Calculated properties

Q: What does r2SCAN meta-GGA give for the Ga vacancy-H complex in the near-interface region of Si3N4 on polar faces of Al0.25Ga0.75N (3.2 Å deep in Al0.25Ga0.75N, measured from interface 1, its cation face (0001) adjoining Si3N4) (remark: one site in one model; the defect moves or rebonds away from this site; includes a wider rearrangement of the stack; a broken-symmetry spin state; the same calculation in HSE06 missed its lab check)?
A: The Et − Ev (+4/+1), Al0.25Ga0.75N is 0.48 eV.